DFT results

compound  system  functional  remark  result
α-SiO<sub>2</sub> (cristobalite) (101) functionalized with 4.9 OCH<sub>3</sub> groups per nm²  etch step (*O)3Si(OCH3) + HF(g) + NH3(g) → (*O)2SiF(OCH3) + *OH + NH3(g) (HF breaking the Si-O back bond, with NH3 as the proton's relay), simulation cell of 1.63 nm²  HSE06-D3(BJ)//r2SCAN+rVV10  r2SCAN+rVV10 missed its lab check on barriers; a better way to the gas may need less  overall barrier (largest rise from any state to a later one, desorption included) 1.55 eV
hydroxylated m-HfO<sub>2</sub>(001) surface with 7.6 nm⁻² of bridging OH  reaction O-Zr(NMe2)3* + H2O → O-Zr(NMe2)2(OH)* + HNMe2 (co-reactant's ligand exchange; following O-H* + Zr(NMe2)4 → O-Zr(NMe2)3* + HNMe2; the grafted Zr is bonded to two O and one OH of the surface), in-plane supercell area of 1.06 nm²  rev-vdW-DF2//r2SCAN+rVV10  r2SCAN+rVV10 missed its lab check on barriers; a higher saddle may lie on the way; a lower path may exist; the barrier may be largely the molecule's release from another site; the path ends above the lowest product, and the step's own rise may be far lower  overall barrier (largest rise from any state to a later one, desorption included) 0.93 eV
H diffusion into the Ru(10-11) surface  H areal density 1.5 nm⁻², from the energetically preferred site in the top 2.15 Å to that 2.15–4.3 Å below the surface  r2SCAN+rVV10 on rescaled rev-vdW-DF2 geometries  the same calculation in rev-vdW-DF2 missed its lab check  overall barrier (without zero-point energy) 0.39 eV